Computed values

CoNi2Cu3Al6 in Cmmm by hybrid DFT (HSE06) (remark: doubtful) => bulk modulus 142 GPa
Hf3Zr3GaBi2 in P-62m by DFT (PBEsol) => bulk modulus 116 GPa
WP (tungsten monophosphide) in P-6m2 by PET-MAD-S 1.6 (machine-learned potential) => bulk modulus 253 GPa
TiCu5Au4 in C2/m by EAM (force field) => bulk modulus 111 GPa
VPt2S4Te2 in C2/m by rVV10 => bulk modulus 44 GPa
TaNb2W8 in C2/m by PET-MAD-S 1.6 (machine-learned potential) => bulk modulus 202 GPa
La6NO5 in C2/m by MACE-MPA-0 (machine-learned potential) => bulk modulus 140 GPa
Cs2BrClF12 in R-3 by SevenNet-0 (machine-learned potential) => bulk modulus 12 GPa
Mn3Ir3Co3PbSi2 in Imm2 by DFT (PBEsol) => bulk modulus 218 GPa
NiPt3Ag5 in Imm2 by SevenNet-l3i5 (machine-learned potential) => bulk modulus 128 GPa
Ta4Al2CN in P-3m1 by SevenNet-0 (machine-learned potential) => bulk modulus 214 GPa
In3Al2P5 in C2 by DFT (PBEsol) => bulk modulus 75 GPa
Y3LuSi4 in Cm by DFT (r2SCAN) => bulk modulus 91 GPa
TiCo2Al2 in I4mm by PET-OMat-S (machine-learned potential) => bulk modulus 149 GPa
K2InCl3 in Immm by DFT (r2SCAN) => bulk modulus 20 GPa
Al2Si2O7 in P21/c by DFT (PBEsol) => bulk modulus 139 GPa